First-principles data

Task: estimate the r2SCAN result for MnNbPd$_{6}$ [P4/mmm, #123] (face: (1 1 2)).
Answer: (112) surface energy (lowest-energy termination) 1.65 J m⁻² and work function Φ of the (112) surface (lowest-energy termination) 4.63 eV